Computed values

1. Ti3Sc4O12 (space group P-1): DD-RSH-CAM calculated electronic band gap from the dielectric-dependent range-separated hybrid DD-RSH-CAM 5.53 eV